Computed values

the transition state for H penetration into the Pd(111) surface (1.7 H atoms/nm², between its most stable site up to 2.15 Å deep and that 2.15 to 4.3 Å deep) was studied in rev-vdW-DF2, where its vibrational frequency of H in the fixed host (lower of two modes across the path) equals 1384 cm⁻¹ and its vibrational frequency of H in the fixed host (higher of two modes across the path) equals 1396 cm⁻¹.